DFT-HSE06 run on NaBaBS3 (C2/m) finished: calculated minimum direct energy gap = 3.48 eV, calculated energy gap including spin-orbit interaction = 3.25 eV
DFT-HSE06 run on Cs3KSb2O5 (Cm) finished: calculated minimum direct energy gap = 3.99 eV, calculated energy gap including spin-orbit interaction = 3.93 eV, calculated smallest same-k valence-to-conduction gap with SOC = 3.96 eV